Calculated properties

a-InGaZnO4, In atom (bonded to 6 O; 3.37 Å from the defect) at an O vacancy holding two H (charge +2; as one H on metal and a hydroxyl; the missing O was bonded to 3 In and 1 Zn; nearest metals In at 1.8 Å, Zn at 2.0 Å, In at 2.4 Å, In at 2.6 Å and Ga at 3.5 Å) / r²SCAN (remark: not checked against measurements; a learned potential made the glass; includes a lasting rearrangement of the glass; without the cell's charged background, about 0.2 eV higher per unit of positive charge; with the core hole its sign may differ) / initial-state In 1s core-level binding energy shift relative to the In average in the defect-free film: -0.41 eV / change in the atom's initial-state In 1s binding energy on introducing the defect: 0.10 eV